DFT results

Ca2LaRh2 (space group Immm) by r²SCAN => 450 nm reflectance 53 %, 550 nm reflectance 54 %, 633 nm reflectance 48 %, 650 nm reflectance 48 %
K4MnNp3S8 (space group R-3m) by r2SCAN+rVV10 => Mn spin moment magnitude (with SOC) 4.48 Bohr magnetons, Np spin moment magnitude (with SOC) 3.26 Bohr magnetons, net μ_spin (SOC) 5.61 μB per formula unit
GaNa₃H₆ (space group Cmc2₁) by r²SCAN => effective electron mass in the c direction 0.49 m₀, m_e* along a 1.0 m₀, b-axis electron effective mass 1.0 m₀
Nb14WIr (space group Cmmm) by r²SCAN => average net Bader charge per Nb atom 0.19 e, average net Bader charge per W atom -0.81 e, average net Bader charge per Ir atom -1.89 e
V₅CP₂ (space group Pbam) by r²SCAN => electric field gradient V_zz at C -1.10 ×10²¹ V/m², C quadrupolar asymmetry parameter η_Q 0.49, electric field gradient V_zz at P 2.04 ×10²¹ V/m², P quadrupolar asymmetry parameter η_Q 0.76
Y3AuSn3 (space group C2/m) by r²SCAN => 5p orbital population per Sn atom (occupied states) 3.0, occupied Sn 5p band centre relative to E_F -2.72 eV
IrYSi (space group P2₁/c) by r²SCAN => 4d orbital population per Y atom (occupied states) 2.1, occupied Y 4d band centre relative to E_F -2.85 eV, 5d orbital population per Ir atom (occupied states) 8.1, occupied Ir 5d band centre relative to E_F -3.25 eV, 3p orbital population per Si atom (occupied states) 2.9, occupied Si 3p band centre relative to E_F -3.89 eV
Pt₂MgCa (space group Pmmm) by r²SCAN => σ_abs/V for a small spherical nanoparticle in water at λ = 400–700 nm 24 μm²/μm³, σ_abs/V for a small spherical nanoparticle in water at λ = 700–1350 nm 3.8 μm²/μm³
RuS3O9 (space group Cc) by r2SCAN + SOC => valence-band spin splitting 7 meV, valence-band spin-splitting coefficient α 0.09 eV Å, energy separation of the spin-split conduction bands 0.00 meV, coefficient α of the linear-in-k spin splitting in the conduction band 0.07 eV Å
Co₂Y₅Sb (space group Fmmm) by r²SCAN => maximum spin moment within an atomic sphere 1.42 Bohr magnetons, energy by which the best altermagnetic configuration is favored over the best non-altermagnetic one -31 meV per magnetic atom
IrCa₂BaO₅ (space group Immm) by r²SCAN => electric field gradient V_zz at Ba 10.7 ×10²¹ V/m², Ba quadrupolar asymmetry parameter η_Q 0.04, Ba quadrupolar coupling magnitude 61.0 MHz, highest-frequency Ba NQR line 30.5 MHz, electric field gradient V_zz at Ca 1.27 ×10²¹ V/m², Ca quadrupolar asymmetry parameter η_Q 0.45
ZnK₃Rb₃F₈ (space group R3̄m) by r²SCAN => d_NN(Zn–F) 2.08 Å, d_NN(K–F) 2.61 Å, d_NN(Rb–F) 2.74 Å
LaIr2Al9 (space group I41/amd), 193Ir Mössbauer spectrum by r²SCAN => Ir Mössbauer isomer shift with respect to iridium metal 0.46 mm/s
AmGe(PO4)2 (space group C2/m) by r²SCAN => formation energy from the elements -2.44 eV per atom
AgBa (space group Pm3̄m) by r²SCAN => reflectance trough wavelength 650 nm, dip reflectance 22 %
Au₆LaCa₅ (space group Cmmm) by r²SCAN => d_NN(Ca–Au) 3.12 Å, d_NN(La–Au) 3.15 Å
Ag₂Pt₂Ca₇ (space group Imm2) by r²SCAN => calculated band-gap energy 0.00 eV
LaCa₅ (space group P4/mmm) by r²SCAN => 450 nm reflectance 59 %, 550 nm reflectance 68 %, 633 nm reflectance 72 %, 650 nm reflectance 72 %
Cu₂BaAs₂ (space group P4/mmm) by r²SCAN => interband imaginary permittivity ε″ at 3 eV 8.5, interband imaginary permittivity ε″ at 5 eV 8.3
Ru₂MnV₅ (space group I4/mmm) by r²SCAN => average interband dielectric loss factor ε″ over the 800–2500 nm band 41
U₃PbTl₃Se₈ (space group R3̄m) by HSE => calculated direct band gap 0.89 eV
Sn₂NiF₆ (space group C2/c) by HSE => highest Ni on-site moment magnitude within atom-centered spheres 1.76 Bohr magnetons
Co₃P₂ (space group P4̄m2) by r²SCAN => real part of the dielectric function at 633 nm 6.9, optical dielectric constant (imaginary part, 633 nm) 27
GaZrRh₂ (space group Fm3̄m) by r²SCAN => total magnetic moment per atom 0.07 μB per atom